Q: What does HSE06 give for trigonal Zn₃Cd₃S₂Se₄ [P3m1, trigonal]?
A: The computed direct band gap is 1.878 eV.

Q: What does PET-OMat-S (machine-learned potential) give for Sc4PtNi2Ga [R-3m]?
A: The lowest q = 0 optical phonon frequency ν_opt (minus sign if imaginary) is 50.28 cm⁻¹.

Q: What does SevenNet-0 (machine-learned potential) give for orthorhombic FeMoLu [Imma, orthorhombic]?
A: The isotropic shear modulus μ (Hill approximation) is 29.80 GPa, the Young's modulus (Voigt–Reuss–Hill average) is 82.76 GPa, the Poisson's ratio (Voigt–Reuss–Hill average) is 0.389, the isotropic aggregate V_P is 3.989 km s⁻¹, the S-wave velocity of the polycrystalline material is 1.703 km s⁻¹ and the Debye temperature Θ_D from the average sound velocity is 220.3 K.

Q: What does AM05 give for tetragonal Ni₅Os₄ [I4/mmm, tetragonal] (remark: doubtful: it includes the strain energy of another functional's geometry)?
A: The heat of formation is 0.16 eV/atom.

Task: estimate the MACE-MPA-0 (machine-learned potential) result for tetragonal Cu₂CoAl₂ [I4/mmm, tetragonal].
Answer: compression modulus 152 GPa

Q: What does PBEsol+DMFT give for trigonal Al₂Fe₃Si [P3̄m1, trigonal] (+2% biaxial strain in the (0001) plane)?
A: The largest persistent d-electron local moment in the paramagnet is 0.361 Bohr magnetons, the largest instantaneous d-shell magnetic moment is 1.657 Bohr magnetons and the quasiparticle mass renormalization is 1.490.

Task: estimate the GW (G₀W₀@PBEsol) result for orthorhombic VSc₂AsO₈ [Amm2, orthorhombic] (+0.75% biaxial strain in the (001) plane).
Answer: E_onset (α = 10 μm⁻¹) 6.120 eV, R(589 nm) 9.435 %, refractive index n (λ = 589 nm) 1.887, extinction coefficient k at 589 nm 0.000, refractive index n (λ = 193 nm) 2.637 and extinction coefficient k at 193 nm 0.438

Q: What does PBEsol+DMFT give for hexagonal GaFe₂C [P6₃/mmc, hexagonal] (remark: not the ground state)?
A: The computed bandgap energy is 0.00 eV.

Task: estimate the PBEsol result for tetragonal Li₂ZnSiTe₄ [I4̄2m, tetragonal] (remark: doubtful).
Answer: harmonic average of the effective mass of holes over crystal directions 0.812 m₀

Q: What does r2SCAN give for MnP-type vanadium monosulfide?
A: The maximum distance from S to its first-shell neighbors is 2.521 Å.

Task: estimate the PET-OMat-S (machine-learned potential) result for hexagonal Fe₃Cr [P6̄m2, hexagonal].
Answer: atomic volume 10.6 A^3/atom

Task: estimate the HSE06 result for tetragonal Al₈Cu [I4/mmm, tetragonal] (+2% biaxial strain in the (001) plane).
Answer: atomic volume 16.1 A^3/atom